First-principles data

Hg3YBr6 (C2/m); r2SCAN+rVV10; ΔH_f: -1.12 eV/atom